Computed values

Crystal & Symmetry & System & Theory & Calculated band gap [eV] \\
\hline
monoclinic In5Al intermetallic & C2/m, no. 12 & with the lattice vectors of In5Sn & HSE12s & 0.00 \\
trigonal HfSSe & P3m1, no. 156 & - & HISS+SOC & 1.00 \\